{"compound": "InGa₅N₄As₂", "space_group": "Cm, No. 8", "system": "ε_[010] = -1.5%, uniaxial", "method": "DFT (PBEsol)", "unit-cell edge length a [Å]": 13.05, "b-axis lattice constant [Å]": 3.445, "lattice constant c [Å]": 8.388, "calculated density [g/cc]": 6.123, "mean nearest-neighbour distance [Å]": 2.051, "shortest Ga nearest-neighbour distance [Å]": 1.929}
{"compound": "ScInN₂", "space_group": "P-4m2, No. 115", "method": "revPBE", "volume per atom [Å³/atom]": 15.7}
{"compound": "ScAl3O6", "space_group": "R-3", "method": "MACE-MPA-0+D3(BJ) (machine-learned potential)", "volume per atom [Å³/atom]": 10.2}
{"compound": "NbVN₂", "space_group": "Ama2, No. 40", "method": "vdW-DF-cx", "remark": "doubtful: it includes the strain energy of another functional's geometry", "total energy with respect to the P-6m2-ordered phase [meV/atom]": -19.92}
{"compound": "K₂RbSbCl₆", "space_group": "Fm-3m, No. 225", "method": "r2SCAN meta-GGA", "theoretical min. direct gap [eV]": 3.648}
{"compound": "27R-SiC", "space_group": "R3m", "system": "+3% uniaxial strain along [0001]", "method": "DFT (PBEsol)", "mean transverse strain ε_trans [%]": -0.247}
{"compound": "NiAl₇", "space_group": "I4/mmm, No. 139", "system": "+3.6% (001) biaxial strain", "method": "r2SCAN meta-GGA", "frequency of the lowest Γ-point optical mode (negative values denote imaginary frequencies) [cm^-1]": 57.11}
{"compound": "hcp Cu", "space_group": "P63/mmc", "method": "GFN1-xTB (tight binding)", "remark": "without LO-TO splitting", "maximum zone-center phonon frequency (no LO-TO splitting) [cm^-1]": 149}
{"compound": "Ni₄Al₂BiSb", "space_group": "Pm, No. 6", "system": "ε_[001] = -1%, uniaxial", "method": "AM05", "DOS within ~0.2 eV of EF [states/eV per atom]": 0.463, "E_strain [meV/atom]": 0.404, "longitudinal stress in uniaxial tension (+) or compression (−) [GPa]": -0.847}
{"compound": "FeCoNi2", "space_group": "Pmma", "method": "DFT (PBE)", "magnetization M [μB per atom]": 1.36}
{"compound": "AgFeO2", "space_group": "Cmcm", "system": "+3% uniaxial strain along [100]", "method": "r²SCAN+rVV10", "maximum local spin moment [Bohr magnetons]": 3.917}
{"compound": "GaAlAsSb", "space_group": "R3m, No. 160", "system": "+3% shear, axes [1-100] and [11-20]", "method": "HSE06@PBE", "theoretical E_gap [eV]": 0.90}
{"compound": "Hf₃Zr", "space_group": "Pmm2, No. 25", "system": "under an applied pressure of 2 GPa", "method": "DFT (PBE)", "theoretical E_gap [eV]": 0.00}
{"compound": "thallium thiogallate", "system": "two-dimensional crystal, fixed TlGaSe₂ cell", "method": "HSE06@PBE", "theoretical E_gap [eV]": 1.50}
{"compound": "Ge4SSe2Te", "space_group": "Pm", "system": "+1% uniaxial strain along [010]", "method": "rev-vdW-DF2", "remark": "doubtful", "electron band mass [m₀]": 0.22}
{"compound": "Sr2TiSnO6", "space_group": "P4/mmm", "system": "at 2 GPa", "method": "DFT (PBEsol)", "relative change in volume ΔV/V0 [%]": -1.135}
{"compound": "RhPtAl2", "space_group": "P4/mmm", "method": "PET-OMat-S (machine-learned potential)", "remark": "without LO-TO splitting", "maximum zone-center phonon frequency (no LO-TO splitting) [cm^-1]": 379}
{"compound": "SnSi₃O₈", "space_group": "P3, No. 143", "system": "under an applied pressure of 1.5 GPa", "method": "DFT (PBEsol)", "electron band mass [m₀]": 0.72}
{"compound": "elemental selenium", "space_group": "C2/m, No. 12", "system": "under an applied pressure of 1.5 GPa", "method": "r²SCAN+D3(BJ)", "remark": "doubtful", "DOS within ~0.2 eV of EF [states/eV per atom]": 0.113}
{"compound": "KLaHf₂O₆", "space_group": "Amm2, No. 38", "method": "HSE06@PBE", "theoretical min. direct gap [eV]": 5.756}
{"compound": "In₆AlSb₇", "space_group": "R3, No. 146", "system": "-1.2% (0001) biaxial strain", "method": "DFT (PBE)", "volume per atom [Å³/atom]": 34.9}
{"compound": "CuPt-ordered In₂PAs", "system": "ε_[0001] = -1%, uniaxial", "method": "r2SCAN meta-GGA", "E_strain [meV/atom]": 0.898, "longitudinal stress in uniaxial tension (+) or compression (−) [GPa]": -1.052}
{"compound": "BeBrCl", "space_group": "Pbam, No. 55", "system": "ε_[001] = -1%, uniaxial", "method": "PBE+D3(BJ)", "mh* (harmonic average over directions) [m₀]": 2.159, "E_strain [meV/atom]": 0.459, "longitudinal stress in uniaxial tension (+) or compression (−) [GPa]": -0.541}
{"compound": "In₄GaAl₂Sb₇", "space_group": "R3m, No. 160", "method": "MACE-MPA-0 (machine-learned potential)", "bulk modulus [GPa]": 44}